First-principles data

When Cs2 Se1 Te3 Y2 [P3m1] is calculated with r²SCAN shifted to the HSE06 gap + SOC, the computed E_onset − Eg is 0.99 eV, the photon energy at which the direct absorption coefficient reaches 10 μm⁻¹ is 2.72 eV, the absorption coefficient at 589 nm from direct transitions is 0.00 per μm and the ideal solar cell efficiency for a 0.5 μm thick absorber with direct absorption only is 6.5 %.
When Cd1 O6 Ru2 [P-31m] is calculated with r²SCAN shifted to the HSE06 gap, the computed E_onset − Eg is 0.01 eV, the photon energy at which the direct absorption coefficient reaches 10 μm⁻¹ is 2.33 eV, the absorption coefficient at 589 nm from direct transitions is 4.7 per μm and the ideal solar cell efficiency for a 0.5 μm thick absorber with direct absorption only is 25.3 %.